First-principles data

compound & system & functional & remark & result \\
\hline
gaseous AuCl(PMe3) & name: chloro(trimethylphosphine)gold & binary-encounter-Bethe (BEB) theory on Hartree-Fock orbitals with an ωB97M-V threshold & not checked against measurements; Hartree-Fock's electronic state may differ from DFT's & σ_ion (total, electron impact, 70 eV) 20.9 Å²; σ_ion (total, electron impact, 100 eV) 20.3 Å²; σ_ion (total, electron impact, 200 eV) 16.1 Å²; σ_ion (total, electron impact, 500 eV) 9.45 Å²; σ_ion (total, electron impact, 1000 eV) 5.73 Å² \\
single V atom on freestanding 1H-TaS2 monolayer with one S vacancy in the top S layer & - & RPBE on rev-vdW-DF2 geometries & not checked against measurements & crossing barrier from the upper face to the lower face, with the landed adatom as initial state 1.96 eV; energy barrier for penetration through the sheet from below, measured from the landing site 2.03 eV \\
Hf0.25Zr0.75O2:Sr (3.12 cat%) in the monoclinic P21/c phase with compensating V_O on 1.56% of sites & stress-free, one quasi-random Zr24Hf7SrO63 cell & HSE06 & not checked against measurements & one third of the trace of the optical dielectric tensor 4.40 \\
PH adsorbed on Ni-terminated δ-Ni2Si(100) (axes b < a < c) & - & rev-vdW-DF2 & - & net atoms-in-molecules (AIM) charge of the adsorbate -0.19 e; change in work function due to adsorption of one adsorbate per 1.05 nm² 0.13 eV; ω_max of the adsorbate (harmonic) 2186 cm^-1 \\
[Si(C6H4O2)2(OH)2]²⁻(aq) + C6H6O2(aq) ⇌ [Si(C6H4O2)3]²⁻(aq) + 2 H2O & ligand, in any protonation state: catecholate & r²SCAN-D4/SMD//B3LYP-D4 with 12 explicit outer waters & not checked against measurements, and ωB97M-V/SMD's mean absolute error on binding constants is 1.8 log units & log_10 K (25 °C) 8.2 \\
amorphous SiO2 with 4.1 F per nm² & ligand transfer F* + AlCl(CH3)2 → CH3* + AlFCl(CH3), which hands CH3 to a top Si atom (originally bonded to 3 O and 1 F), 1.45 nm² cell & rev-vdW-DF2//r²SCAN+rVV10 & not checked against measurements; one patch of a glass that a learned potential made & E_ads before reaction (negative = bound) -0.65 eV; energy of reaction between the separated reactants and the separated products -0.60 eV; energy change from the separated reactants to the products as adsorbed, desorption not included -1.16 eV; desorption energy of the volatile product 0.56 eV \\
Si0.5Ge0.5(100)-(2×1) slab whose dimer atoms each carry one H & reaction Si-H* + SiH(NMe2)3 → Si-SiH(NMe2)2* + HNMe2 (ligand exchange on a hydrogen-ended surface), 1.22 nm² cell & ωB97M-V//r²SCAN+rVV10 & not checked against measurements; includes a rearrangement after desorption; one random arrangement of the alloy & effective energy barrier including the desorption step (largest climb from any state to any later state) 1.28 eV \\
rutile germanium(IV) oxide & N–F complex (N_O–F_O), in its lowest form at each charge & DD-r²SCAN & not checked against measurements & relaxation volume in charge state +1 with the Fermi level at the valence band maximum 3.6 Å³; charge-state +1 relaxation volume, Fermi level pinned to the conduction band edge 11.9 Å³ \\